[HSE06@PBE] Cd4S3Se (space group Cm): calculated VBM–CBM gap = 1.72 eV